Simulation summary

zircon (ZrSiO₄), H in an interstitial position next to H in an interstitial position (Hᵢ–Hᵢ), charge 0, C2 symmetry, atom: one of the defect's two H, with 1 H and 1 Zr as neighbours / r²SCAN / angle between the adjacent H–H and H–Zr bonds: 80 degrees